DFT (r2SCAN) run on YZrIr2Al in I-4m2, #119, +1.2% axial strain in the [001] direction finished: frequency of the lowest Γ-point optical mode (negative values denote imaginary frequencies) = 85.81 1/cm
DFT-PBEsol run on LiZn2ScSe4 in I-42m, #121, at 1 gigapascals finished: frequency of the lowest Γ-point optical mode (negative values denote imaginary frequencies) = 59.62 1/cm, ⟨ε_∞⟩ = 6.470, static refractive index n(0) averaged over directions = 2.544, n_e − n_o = 0.074
vdW-DF-C09 run on In2PbCl6 in R3, #146 finished: frequency of the lowest Γ-point optical mode (negative values denote imaginary frequencies) = 39.83 1/cm
hybrid DFT (HSE06) run on CdPt2In in Pmm2, #25 finished: frequency of the lowest Γ-point optical mode (negative values denote imaginary frequencies) = 25.71 1/cm
DFT-PBEsol run on Sr3Sc2O6 in I4/mmm, #139 finished: frequency of the lowest Γ-point optical mode (negative values denote imaginary frequencies) = 63.41 1/cm, ⟨ε_∞⟩ = 4.104, static refractive index n(0) averaged over directions = 2.026, n_e − n_o = -0.013
hybrid DFT (HSE06) run on Mg2C3 in C2/m, #12, +2.4% axial strain in the [001] direction finished: frequency of the lowest Γ-point optical mode (negative values denote imaginary frequencies) = 234.1 1/cm
DFT-PBEsol run on Sr3VPO8 in R3m, #160 finished: frequency of the lowest Γ-point optical mode (negative values denote imaginary frequencies) = -74.09 1/cm
hybrid DFT (HSE06) run on hexagonal Gd2O3, [1-100], [0001] shear strain component = +3.38% finished: frequency of the lowest Γ-point optical mode (negative values denote imaginary frequencies) = 103.3 1/cm